Simulation summary

Task: estimate the PBEsol result for Mn2PdNi3 (space group P2/m).
Answer: DOS within ~0.2 eV of E$_{F}$ 0.884 states/eV per atom, spin polarization ratio near the Fermi energy -5.44 % and maximum local spin moment 3.419 μ_B

Task: estimate the r2SCAN result for Sc$_{5}$RhAu$_{4}$ (space group P4/mmm).
Answer: DOS within ~0.2 eV of E$_{F}$ 0.634 states/eV per atom

Q: What does r2SCAN give for Mo$_{3}$GeSi$_{5}$ (space group I4mm) ((110) biaxial strain, ε = +1%)?
A: The DOS within ~0.2 eV of E$_{F}$ is 0.076 states/eV per atom, the strain energy E$_{s}$ is 4.419 meV/atom and the average in-plane stress (tensile positive) is 5.127 GPa.

Task: estimate the HSE06 result for LaCuO$_{3}$ (space group Pm$\bar{3}$m).
Answer: DOS within ~0.2 eV of E$_{F}$ 0.175 states/eV per atom

Task: estimate the r2SCAN result for FeCoPb (space group P6$_{3}$/mmc).
Answer: DOS within ~0.2 eV of E$_{F}$ 0.540 states/eV per atom, spin polarization ratio near the Fermi energy -41.84 % and maximum local spin moment 3.051 μ_B

Q: What does BLYP give for Ba$_{2}$ScSe$_{4}$ (space group I4/mmm) (remark: doubtful: the average over energy may be far from the value at the Fermi level itself, and can even change the other way)?
A: The DOS within ~0.2 eV of E$_{F}$ is 1.041 states/eV per atom.

Q: What does PBEsol give for YSc$_{2}$As$_{3}$ (space group I4/mmm) (lattice parameters set to YSc$_{2}$Sb$_{3}$ values)?
A: The DOS within ~0.2 eV of E$_{F}$ is 0.122 states/eV per atom, the G$_{H}$ is 32.47 GPa, the isotropic Young's modulus in the Voigt–Reuss–Hill (VRH) scheme is 73.71 GPa, the C$_{11}$ is 80.63 GPa, the C$_{12}$ is 6.76 GPa and the C$_{13}$ is 15.23 GPa.

Q: What does HSE06 give for Rh6Pt (space group C2/m) (+1.6% uniaxial strain along [010], other dimensions held)?
A: The DOS within ~0.2 eV of E$_{F}$ is 0.912 states/eV per atom, the strain energy E$_{s}$ is 4.904 meV/atom and the uniaxial stress (tension positive) is 7.019 GPa.

Q: What does PBEsol give for La$_{2}$FeCdO$_{6}$ (space group R$\bar{3}$)?
A: The DOS within ~0.2 eV of E$_{F}$ is 0.600 states/eV per atom, the spin polarization ratio near the Fermi energy is -99.99 % and the maximum local spin moment is 1.721 μ_B.

Task: estimate the PBEsol+SOC result for UMn2Ge2 (space group I4/mmm) (+3.6% biaxial strain in the (001) plane).
Answer: DOS within ~0.2 eV of E$_{F}$ 1.937 states/eV per atom and maximum local spin moment 1.702 μ_B

Q: What does WC+SOC give for alpha-Zr (space group P63/mmc)?
A: The DOS within ~0.2 eV of E$_{F}$ is 1.136 states/eV per atom and the average Fermi velocity is 2.794 10⁵ m/s.

Task: estimate the r2SCAN result for Nb$_{6}$Mg$_{3}$Ag (space group Amm2).
Answer: DOS within ~0.2 eV of E$_{F}$ 0.715 states/eV per atom, G$_{H}$ 42.27 GPa, isotropic Young's modulus in the Voigt–Reuss–Hill (VRH) scheme 110.3 GPa, Poisson's ratio ν$_{H}$ in the Hill approximation 0.305, speed of sound (longitudinal, polycrystalline) 4.823 km s⁻¹ and S-wave velocity of the polycrystalline material 2.554 km s⁻¹

Q: What does SCAN give for Pd$_{2}$AuAgSn$_{4}$ (space group P$\bar{3}$m1)?
A: The DOS within ~0.2 eV of E$_{F}$ is 0.343 states/eV per atom.

Task: estimate the PBEsol+SOC result for TaRuCoGa (space group F$\bar{4}$3m) ((111) biaxial strain, ε = -2%).
Answer: DOS within ~0.2 eV of E$_{F}$ 0.574 states/eV per atom, maximum local spin moment 0.737 μ_B and maximum absolute m$_{orb}$ over all atomic sites 0.033 μ_B

Task: estimate the r2SCAN+rVV10 result for Mo$_{5}$Cu$_{3}$Ni$_{2}$ (space group Cm) (under an applied pressure of 10 GPa).
Answer: DOS within ~0.2 eV of E$_{F}$ 0.719 states/eV per atom

Task: estimate the PBEsol result for Ti5Rh4Pt (space group P4/mmm) (on the lattice of Ti5Co4Pt).
Answer: DOS within ~0.2 eV of E$_{F}$ 1.145 states/eV per atom

Q: What does PBEsol give for RbPrSe2 (space group R-3m) (+1.6% biaxial strain in the (10-10) plane) (remark: doubtful: the cells may be in different spin or electronic states, so their differences needn't come from the stated change)?
A: The DOS within ~0.2 eV of E$_{F}$ is 1.605 states/eV per atom, the average Fermi velocity is 0.470 10⁵ m/s and the strain energy E$_{s}$ is -11.16 meV/atom.

Task: estimate the vdW-DF2 result for Nb3Te2 (space group I4/mmm) (+0.75% uniaxial strain along [110]).
Answer: DOS within ~0.2 eV of E$_{F}$ 0.500 states/eV per atom

Q: What does optB88-vdW give for Ti$_{2}$Se (space group P6$_{3}$/mmc)?
A: The DOS within ~0.2 eV of E$_{F}$ is 0.735 states/eV per atom.

Q: What does PBEsol give for ZrNbP2 (space group P-6m2) (at 5 GPa)?
A: The DOS within ~0.2 eV of E$_{F}$ is 0.614 states/eV per atom and the average Fermi velocity is 3.657 10⁵ m/s.

Q: What does AM05 give for ZrNi2Al5 (space group I4/mmm)?
A: The DOS within ~0.2 eV of E$_{F}$ is 0.308 states/eV per atom.

Q: What does PBEsol+SOC give for EuZnSbF (space group P4/nmm) (shear strain of +2.25% between the [001] and [100] directions)?
A: The DOS within ~0.2 eV of E$_{F}$ is 1.251 states/eV per atom, the maximum local spin moment is 6.576 μ_B and the maximum absolute m$_{orb}$ over all atomic sites is 0.203 μ_B.

Q: What does HSE06 give for CoNiAl$_{2}$ (space group P2$_{1}$/m)?
A: The DOS within ~0.2 eV of E$_{F}$ is 0.275 states/eV per atom.

Q: What does MS0 give for ZrS (space group P4/nmm)?
A: The DOS within ~0.2 eV of E$_{F}$ is 0.628 states/eV per atom and the average Fermi velocity is 5.000 10⁵ m/s.

Task: estimate the PBEsol result for CePt2Zn3 (space group P6/mmm) (remark: doubtful).
Answer: DOS within ~0.2 eV of E$_{F}$ 1.409 states/eV per atom

Task: estimate the r2SCAN result for YGe (space group P6$_{3}$/mmc) (initialized in the wurtzite phase).
Answer: DOS within ~0.2 eV of E$_{F}$ 1.138 states/eV per atom, average Fermi velocity 2.988 10⁵ m/s and total energy with respect to the Cmcm structure 563.5 meV/atom

Task: estimate the LDA result for WGeO4 (space group P4/mmm) (at 3 GPa).
Answer: DOS within ~0.2 eV of E$_{F}$ 0.524 states/eV per atom

Q: What does LDA give for Hf$_{2}$ReRh (space group P4/mmm)?
A: The DOS within ~0.2 eV of E$_{F}$ is 0.305 states/eV per atom.

Task: estimate the HLE17 result for CaAu$_{2}$Al (space group P6$_{3}$/mmc).
Answer: DOS within ~0.2 eV of E$_{F}$ 0.416 states/eV per atom

Task: estimate the r2SCAN result for Re2Ag (space group Fmmm).
Answer: DOS within ~0.2 eV of E$_{F}$ 0.586 states/eV per atom and average Fermi velocity 6.921 10⁵ m/s

Q: What does LDA give for HfSnS$_{3}$Se (space group Cm) (-2.4% uniaxial strain parallel to [010])?
A: The DOS within ~0.2 eV of E$_{F}$ is 0.161 states/eV per atom.

Task: estimate the r2SCAN result for hcp Ni (space group P63/mmc) (+3% uniaxial strain along [0001], other dimensions held).
Answer: DOS within ~0.2 eV of E$_{F}$ 1.746 states/eV per atom, average Fermi velocity 2.486 10⁵ m/s, spin polarization ratio near the Fermi energy -84.04 % and maximum local spin moment 0.769 μ_B
In experiments on unstrained Ni (fcc, Fm-3m), the ordered moment is 0.6 μB (for Ni, 0 K, neutron diffraction).